First-principles data

When Li$_2$TaNbO$_6$ (space group R-3, no. 148) is calculated with MACE-MPA-0+D3(BJ) (machine-learned potential), the bulk modulus is 147 GPa. When Mn$_2$Fe$_4$CdSn (space group R-3m, no. 166) is calculated with MACE-MPA-0 (machine-learned potential), the bulk modulus is 118 GPa. When ZnGeCSe (space group I2$_1$2$_1$2$_1$, no. 24) is calculated with SevenNet-l3i5 (machine-learned potential), the bulk modulus is 81 GPa. We ran DFT (r2SCAN) on B2 MgAu (space group Pm-3m) and found that its bulk modulus is 93 GPa. When SrCd3Se4 (space group Pm-3m) is calculated with PET-OMat-S (machine-learned potential), the bulk modulus is 53 GPa. When InGaP$_2$ (space group P-4m2, no. 115) (on the lattice of InGaAs2) is calculated with DFT-PBE, the bulk modulus is 35 GPa. We ran SevenNet-0 (machine-learned potential) on ZnSiO3 (space group Pnma) and found that its bulk modulus is 225 GPa. When ZnSiO3 (ilmenite) is measured, the bulk modulus is 216 GPa (K' assumed 4, static compression XRD). When Ni (space group Fm-3m) is calculated with SCAN, the bulk modulus is 253 GPa. When it is measured, the bulk modulus is 176 GPa (fcc, commercial purity). When AlP (space group F-43m) (on the lattice of AlAs) is calculated with TPSS, the bulk modulus is 51 GPa. As measured, unstrained AlP (F-43m) has a bulk modulus of 95 GPa. When Al$_3$PAsSb (space group P3m1, no. 156) is calculated with DFT-PBE, the bulk modulus is 63 GPa. When Hg3SSeTe (space group Imm2) is calculated with PET-OMat-S (machine-learned potential), the bulk modulus is 40 GPa. We ran MACE-MPA-0 (machine-learned potential) on CoAuSn$_8$ (space group C222, no. 21) and found that its bulk modulus is 56 GPa. We ran SevenNet-0 (machine-learned potential) on cubic TlCsI₃ (space group No. 221) and found that its bulk modulus is 11 GPa. When AlGaN2 (space group R3m) is calculated with PET-OMat-S (machine-learned potential), the bulk modulus is 180 GPa. We ran SevenNet-l3i5 (machine-learned potential) on Ga$_5$PAs$_4$ (space group R3m, no. 160) and found that its bulk modulus is 62 GPa. When Cu$_3$Se$_2$ (space group P4mm, no. 99) is calculated with PET-OMAD-S (machine-learned potential), the bulk modulus is 79 GPa.